{"formula": "ZrO2 (polar orthorhombic Pca2₁) doped with Y on 18.8% of the cation sublattice and charge-balanced by vacancies on 4.69% of O sites", "case": "zero external stress, one Zr26Y6O61 SQS supercell, one domain, index 1 for the long axis and 3 for the polar axis, pointing along P relative to fluorite", "xc": "r2SCAN+rVV10", "remark": "not checked against measurements; the polar phase is strongly distorted; a more distorted form of the stress-free polar phase is lower", "e33 [C/m2]": -0.05, "e31 [C/m2]": 0.98, "e32 [C/m2]": -0.23, "e15 [C/m2]": 0.23, "e24 [C/m2]": 0.83}
{"formula": "the reaction SiHF* → SiH* + F* on Si/Ti-terminated C54-TiSi2(131) (axes a < b < c)", "xc": "r2SCAN+rVV10//rev-vdW-DF2", "remark": "the same calculation in rev-vdW-DF2 missed its lab check; the saddle is mainly another motion than the bond's breaking", "intrinsic activation energy of the surface step, from the adsorbed reactant [eV]": 0.20}
{"formula": "In-for-Se substitution in a freestanding 2H-phase WSe2 monolayer", "xc": "HSE06", "stable charge state at midgap Fermi level [e]": 0.00, "most positive stable charge state [e]": 1, "stable charge state, min. [e]": -1}
{"formula": "amorphous Al2O3 with 7.2 OH/nm²", "case": "WOCl4 adsorbed, lateral cell area 1.11 nm², under 10 Pa of gas", "xc": "transition-state theory on optB88-vdW//r2SCAN+rVV10", "remark": "not checked against measurements; includes a surface proton's move; one patch of a glass that a learned potential made; the slab has a lower form", "common logarithm of the fraction of sites occupied by the intact molecule at equilibrium at 250 °C, disregarding reactions": -0.1}
{"formula": "an extra Ge atom in fluorosilicate glass (SiOF) with 7% F", "case": "charge 0, mean over cells' lowest sites", "xc": "r2SCAN+rVV10 on r2SCAN geometries", "remark": "not checked against measurements; the glass is a bond-switching model", "insertion energy relative to bulk Ge [eV]": 2.93, "solution energy (atomic Ge reference) [eV]": -1.13}
{"formula": "CH3CH2CH2CH3 adsorbed on Al/Ni-terminated NiAl(110)", "xc": "detailed balance with unit sticking on optB88-vdW//rev-vdW-DF2", "remark": "the same calculation in rev-vdW-DF2 missed its lab check on binding energies", "common logarithm of the desorption rate coefficient k_des in s⁻¹ at 200 °C": 11.2, "common logarithm of the desorption rate coefficient k_des in s⁻¹ at 300 °C": 11.8, "common logarithm of the desorption rate coefficient k_des in s⁻¹ at 400 °C": 12.3}
{"formula": "amorphous indium gallium zinc oxide with an atomic ratio of In:Ga:Zn = 1:3:6", "case": "O atom (bonded to 2 Ga and 1 Zn; 3.92 Å from the defect) at interstitial H (charge +1; as a hydroxyl; nearest metals Zn at 2.4 Å, Ga at 2.4 Å, Ga at 2.5 Å, Ga at 2.5 Å and Zn at 2.6 Å)", "xc": "LAK on r2SCAN geometries", "remark": "such values missed their lab check; a learned potential made the glass; includes a lasting rearrangement of the glass", "¹⁷O QCC (C_Q) [MHz]": 4.70}
{"formula": "Si(CH3)3-OSiH3 + H2O reaction (aqueous, H2SO4-assisted, Si-O cleavage, low-k OSG cluster model)", "case": "extra explicit H2O: 3, etchant: 1 mol/L, preassociated, mechanism: associative", "xc": "ωB97M-V/C-PCM//B3LYP-D4", "remark": "this method missed its lab check", "Gibbs energy change ΔG for forming the prereaction complex from the separated reactants at 25 °C [kJ/mol]": 20.5, "G(TS1) − G(separated reactants) for Si–O bond formation with H transfer at 25 °C [kJ/mol]": 86.2, "ΔG(separated reactants → intermediate adduct) at 25 °C [kJ/mol]": 82.0, "ΔG(separated reactants → TS2) for Si–O bond cleavage with transfer of hydrogen at 25 °C [kJ/mol]": 82.5, "ΔG of the product complex vs. separated reactants (25 °C) [kJ/mol]": 35.5}
{"formula": "Mg/O co-substituted wurtzite Al0.75Sc0.25N (2.08% of cation sites Mg, 2.08% of anion sites O)", "case": "zero external stress, single Al35Sc12MgN47O SQS cell, concerted ferroelectric switching via layered hexagonal geometry", "xc": "r2SCAN+rVV10", "Ps = ΔP/2 along the c axis [μC/cm²]": 116.3, "mean anion–cation relative displacement [Å]": 1.098, "effective anion charge averaged over the switching path [e]": -2.97}
{"formula": "low-k organosilicate glass (SiCOH) with a 2:3 CH3:Si ratio (Si27C18O45H54 supercell)", "case": "reaction Si-O + H2 → Si-H + H-O of one molecule with one Si-O bond, one representative site, d(Si–O) = 1.61 Å, ∠Si–O–Si = 145°, attacked Si bound to 4 O, leaving O to 2 Si", "xc": "rev-vdW-DF2 on r2SCAN+rVV10 geometries", "remark": "not checked against measurements; the glass is a bond-switching model", "pre-reaction complex (PRC) formation energy from the free gas molecule and the empty glass host [eV]": -0.11}
{"formula": "SbF⁻ formation by electron attachment to gas-phase SbF2 with loss of a neutral fluorine atom", "xc": "ωB97M-V//ωB97X-D3(BJ)", "remark": "not checked against measurements", "minimum energy thermochemically required for the reaction at 0 K [eV]": 3.19}
{"formula": "bare Au(111)", "case": "ordered monolayer of the thiol C18H38S (R-SH → RS* + ½ H2, R = octadecyl), 5.49 molecules per nm², 2 per cell", "xc": "BEEF-vdW on rev-vdW-DF2 geometries", "remark": "this kind of calculation missed its lab check; without the metal adatoms that real thiolates bind; such changes were mostly too negative; without the herringbone reconstruction", "Φ_coated − Φ_uncoated [eV]": -1.40}
{"formula": "Ru(dmpd)2 adsorbed on Ru(0001) precovered with 7.5 NH per nm²", "case": "1.59 nm² cell, dmpd: 2,4-dimethylpentadienyl", "xc": "optB88-vdW//rev-vdW-DF2", "remark": "the same calculation in rev-vdW-DF2 missed its lab check on clean surfaces", "ΔE_ads (negative for stable adsorption) [eV]": -0.46}
{"formula": "silicon", "case": "H–Ag complex (H_i–Ag_Si), charge -1, spin 1/2, about Cs symmetry, nucleus: Si with 4 Si at 2.36 to 2.37 Å, 3.84 Å from the atom with the most spin, mean of 2 alike", "xc": "HSE06", "remark": "not fully relaxed; the isotropic part lacks core polarization", "²⁹Si isotropic hf coupling (Axx + Ayy + Azz)/3 [MHz]": -28.7, "axial component b of the ²⁹Si hyperfine tensor (A∥ = a + 2b) [MHz]": -4.19}
{"formula": "atomic N adsorbed on TiN(111), with a full layer of NH in the places of the next N", "case": "areal density of adsorbates: 1.08 nm⁻²", "xc": "RPBE", "remark": "not checked against measurements; an idealized termination; a bond of the surface opens", "binding energy to the surface (negative if bound) [eV]": -3.35, "adsorption energy relative to ½ N2 [eV]": 1.71}
{"formula": "gas-phase reaction AlMe2(NHEt) → AlHMe2 + HN=CHMe", "xc": "r2SCAN-D4//PBE0-D3(BJ)", "remark": "not checked against measurements", "enthalpy of reaction at 298 K [kJ/mol]": 188.9}